[LDA] Pb4STe2Se (C2/m) (remark: doubtful: it includes the strain energy of another functional's geometry): energy relative to the composition-weighted average of Pb4SSe3 and Pb4STe3 in their R-3m forms = 2.479 meV/atom
[PBEsol] Pb8S2Te5Se (P2/m): energy relative to the composition-weighted average of Pb4SSe3 and Pb4STe3 in their R-3m forms = 3.906 meV/atom
[HSE06] Pb4STeSe2 (P2_1/m): energy relative to the composition-weighted average of Pb4SSe3 and Pb4STe3 in their R-3m forms = 8.705 meV/atom